Computed values

Task: estimate the HSE06 result for YBi(AsO4)2 in I-4m2.
Answer: calculated minimum direct band gap 4.74 eV, calculated band gap with SOC 4.09 eV and calculated spin-orbit-corrected direct band-gap energy 4.16 eV

Q: What does r²SCAN give for CaLa2Rh2 intermetallic in P4/mbm?
A: The number of 5d electrons per lanthanum atom in filled states is 2.2, the normalized first moment of the occupied La 5d projected density of states about E_F is -2.03 eV, the number of 4f electrons per lanthanum atom in filled states is 0.2, the normalized first moment of the occupied La 4f projected density of states about E_F is -1.61 eV, the number of 4d electrons per rhodium atom in filled states is 8.5 and the normalized first moment of the occupied Rh 4d projected density of states about E_F is -2.03 eV.

Task: estimate the r²SCAN result for Ba8In2Sn intermetallic in C2/m.
Answer: plasma frequency 1.01 eV, rms band velocity at the Fermi level 2.26 ×10⁵ m/s, ρ·λ 120 ×10⁻¹⁶ Ω m², smallest principal plasma frequency 0.90 eV, maximum plasma frequency 1.12 eV and electrical resistivity times electron mean free path (ρ·λ) for transport along the best axis 104 ×10⁻¹⁶ Ω m²

Q: What does r2SCAN+rVV10 give for Ba2SbS3 in Immm?
A: The bandwidth of hyperbolic dispersion is 1.22 eV and the ⟨ε_2^inter⟩ (800–2500 nm) is 4.7.

Task: estimate the r²SCAN result for V2MoGe (vanadium molybdenum germanide) in P4_2/mmc.
Answer: plasma frequency 2.34 eV, rms band velocity at the Fermi level 2.74 ×10⁵ m/s, ρ·λ 27.6 ×10⁻¹⁶ Ω m², smallest principal plasma frequency 2.24 eV, maximum plasma frequency 2.53 eV and electrical resistivity times electron mean free path (ρ·λ) for transport along the best axis 24.8 ×10⁻¹⁶ Ω m²

Task: estimate the r²SCAN result for Sr2RhCu3Ga4 in P-4m2.
Answer: intensity reflection coefficient at 450 nm 60 %, intensity reflection coefficient at 550 nm 66 %, intensity reflection coefficient at 633 nm 72 % and intensity reflection coefficient at 650 nm 72 %

Task: estimate the r2SCAN+U result for Cu3MgCo4O12 (copper magnesium cobalt oxide) in Im-3.
Answer: σ_abs/V for a small spherical nanoparticle in water at λ = 400–700 nm 9.2 μm²/μm³ and σ_abs/V for a small spherical nanoparticle in water at λ = 700–1350 nm 2.2 μm²/μm³

Q: What does r²SCAN give for Heusler Ru2TiAl (remark: metallic, and in good metals electrons carry most of the heat)?
A: The electronic thermal conductivity from the Wiedemann–Franz law at 300 K is 31 W/(m K), the bulk modulus divided by modulus of rigidity is 2.31, the longitudinal speed of sound is 6.56 km s⁻¹, the transverse speed of sound is 3.44 km s⁻¹, the average elastic wave velocity v_m is 3.84 km s⁻¹, the Debye temperature T_D is 477 K and the glass limit of κ_lat is 1.3 W/(m K).

Q: What does r²SCAN give for CaAu2In3 intermetallic in Pmc2_1?
A: The real part ε_1 of the complex permittivity for 633 nm light is -17 and the ε_2 at 633 nm is 22.

Q: What does r2SCAN+rVV10 shifted to the HSE06 gap give for C16H14Cl3N3O in P-1?
A: The calculated absorption onset energy minus bandgap is 0.02 eV, the direct absorption onset at α = 10 μm⁻¹ is 2.95 eV, the absorption coefficient at 589 nm from direct transitions is 0.00 per μm and the η_max of an ideal 0.5 μm thick solar cell (direct transitions only) is 4.7 %.

Q: What does r²SCAN give for Zr3AuN (zirconium gold nitride) in Cmcm?
A: The unscreened plasma energy of the conduction electrons is 3.20 eV, the lowest unscreened intraband plasma energy over electric-field directions is 2.56 eV, the lowest plasmon energy ħω_pl is 14.91 eV, the solar absorptivity of the opaque material is 46 %, the T_vis of a 10 nm film is 23 % and the bandwidth of hyperbolic dispersion is 0.00 eV.

Task: estimate the r²SCAN result for PtCuAu2 in P4mm.
Answer: G-modulus 36.9 GPa, Young's modulus E 104 GPa, Poisson's coefficient ν 0.40, crystallographic density D_x 17.6 g/cc, bulk modulus under hydrostatic loading 179 GPa and Ranganathan–Ostoja-Starzewski anisotropy index 1.2

Q: What does r2SCAN+U+rVV10 give for AgVCl5 in C2/c?
A: The electron effective mass along a direction 13° from [10−1] is 3.2 mₑ, the electron effective mass along a direction 14° from [101] is 6.8 mₑ and the effective mass of electrons along the crystallographic b axis is 8.6 mₑ.

Q: What does r²SCAN give for Y2HfFe9 intermetallic in R-3m?
A: The net magnetization is 1.23 T and the spin polarisation P(E_F) is -49 %.

Q: What does r²SCAN give for LaPt2As2 (lanthanum platinum arsenide) in P4/nmm?
A: The mean net atomic charge of La from Bader analysis is 1.68 e, the mean net atomic charge of Pt from Bader analysis is -0.76 e and the mean net atomic charge of As from Bader analysis is -0.08 e.

Q: What does HSE06 give for C18H16N14O2Zn in P-1?
A: The calculated electronic band gap is 4.00 eV.

Task: estimate the r²SCAN result for the 155Gd Mössbauer spectrum of Gd2W4O15 in P21/c.
Answer: Gd IS (vs. SmPd3 source) 0.57 mm/s, Gd quadrupole coupling constant 3.49 mm/s, EFG tensor eigenvalue V_zz for Gd 7.93 ×10²¹ V/m² and quadrupole asymmetry parameter for gadolinium 0.40

Task: estimate the r²SCAN result for Hf2NiAsP in P6_3/mmc.
Answer: mean atomic volume 16.3 Å³/atom

Task: estimate the r²SCAN result for Pd2Ag3 in P21/m.
Answer: intensity reflection coefficient at 450 nm 55 %, intensity reflection coefficient at 550 nm 60 %, intensity reflection coefficient at 633 nm 62 % and intensity reflection coefficient at 650 nm 62 %

Task: estimate the r2SCAN+rVV10 result for Ba2Cu2Te2S in C2/m.
Answer: elastic modulus c44 21.1 GPa, elastic modulus c55 24.4 GPa, elastic modulus c66 20.0 GPa, elastic modulus c15 5.0 GPa, elastic modulus c25 5.7 GPa and elastic modulus c35 -4.1 GPa

Q: What does r2SCAN+U give for Na2V(CO3)(SO4) in P2_1/m?
A: The net magnetization is 0.00 Bohr magnetons per atom.

Q: What does r²SCAN give for Ca2NiSn2 intermetallic in C2/m?
A: The K_0 is 56 GPa.

Task: estimate the r²SCAN result for HfNb4Ir5 intermetallic in P4/mmm.
Answer: imaginary part of the interband dielectric function at 0.5 eV 44, imaginary part of the interband dielectric function at 0.75 eV 27, imaginary part of the interband dielectric function at 1 eV 13, imaginary part of the interband dielectric function at 1.25 eV 6.8, imaginary part of the interband dielectric function at 1.5 eV 7.8 and imaginary part of the interband dielectric function at 2 eV 23

Task: estimate the r2SCAN+rVV10 result for K3InBr4 (potassium indium bromide) in I4/mmm.
Answer: splitting of the top two valence bands 2.40 eV